Compound; Symmetry; Case; Functional; Remark; Result
Mg1 O3 Si1; R32, #155; neutral Mg-on-Si antisite defect, 40-atom cell; PBEsol; -; "net spin magnetic moment per cell 1.999 Bohr magnetons; maximum atom-resolved spin moment 0.263 Bohr magnetons"
P1 Pb1 Te3; -; Se atom occupying a P lattice site in a sheet, 1 in 6; PBEsol; doubtful: the moment doesn't fit the electron count, so bands are partly filled on this k-mesh; "net spin magnetic moment per cell 0.502 Bohr magnetons; maximum atom-resolved spin moment 0.051 Bohr magnetons"
Al1 As1 Ga2 P2; P3m1, #156; Ge atom occupying a P lattice site (next to 3 Al and 1 Ga), 1 in 8; RPBE+D3; doubtful; "net spin magnetic moment per cell 0.085 Bohr magnetons; maximum atom-resolved spin moment 0.008 Bohr magnetons"
Ge1 O5 Sr1 Ti1; P21/c, #14; Ga atom occupying a Ge lattice site, 1 in 4; revPBE; -; "net spin magnetic moment per cell 0.999 Bohr magnetons; maximum atom-resolved spin moment 0.244 Bohr magnetons"
rhombohedral CrCl3; R-3; neutral Cr vacancy, 32-atom cell; r2SCAN+rVV10; -; "net spin magnetic moment per cell 18 Bohr magnetons; maximum atom-resolved spin moment 2.941 Bohr magnetons"
Al1 O6 Pb2 Ta1; P4/mmm, #123; Ru atom occupying a Ta lattice site, 1 in 4; PBE; doubtful; "net spin magnetic moment per cell 3.002 Bohr magnetons; maximum atom-resolved spin moment 1.771 Bohr magnetons"
Hf1 O6 Sr2 Ti1; I4/m, #87; Ta atom occupying a Hf lattice site, 1 in 4; revPBE; doubtful; "net spin magnetic moment per cell 0.260 Bohr magnetons; maximum atom-resolved spin moment 0.046 Bohr magnetons"
Ca2 O4 Sn1; Pbam, #55; Bi atom occupying a Sn lattice site, 1 in 4; PBE; doubtful; "net spin magnetic moment per cell 0.500 Bohr magnetons; maximum atom-resolved spin moment 0.085 Bohr magnetons"
Bi2 Cl1 O4 Y1; P4/mmm, #123; S atom occupying a Cl lattice site, 1 in 4; PBEsol; doubtful: the moment doesn't fit the electron count, so bands are partly filled on this k-mesh; "net spin magnetic moment per cell 0.553 Bohr magnetons; maximum atom-resolved spin moment 0.152 Bohr magnetons"
Li2 Nb1 O6 Ta1; R3, #146; Mo atom occupying a Nb lattice site, 1 in 4; PBE; -; "net spin magnetic moment per cell 0.998 Bohr magnetons; maximum atom-resolved spin moment 0.723 Bohr magnetons"
Fe1 O3 Sb1; R3c, #161; neutral Fe vacancy defect, 30-atom cell; PBEsol; doubtful; net spin magnetic moment per cell 3.997 Bohr magnetons
wurtzite AlAs; P63mc; neutral Al vacancy, 36-atom cell; LDA; -; "net spin magnetic moment per cell 1.073 Bohr magnetons; maximum atom-resolved spin moment 0.168 Bohr magnetons"
MgGeO3; C2/m; In substituting for Ge, 16.7% In; r2SCAN; -; "net spin magnetic moment per cell 1 Bohr magnetons; maximum atom-resolved spin moment 0.505 Bohr magnetons"
O2 Si1; P1, #1; N atom occupying an O lattice site (site 6 of 8), 1 in 16; PBEsol; -; "net spin magnetic moment per cell 1 Bohr magnetons; maximum atom-resolved spin moment 0.538 Bohr magnetons"
CrAlO2Cl2; Pmm2; Mn substituting for Cr, 1 in 4; r2SCAN+rVV10; -; "net spin magnetic moment per cell 13 Bohr magnetons; maximum atom-resolved spin moment 3.828 Bohr magnetons"
Al2 In1 N3; P3m1, #156; neutral Al vacancy defect (site 3 of 4), 48-atom cell; WC; doubtful: the moment doesn't fit the electron count, so bands are partly filled on this k-mesh; "net spin magnetic moment per cell 2.002 Bohr magnetons; maximum atom-resolved spin moment 0.213 Bohr magnetons"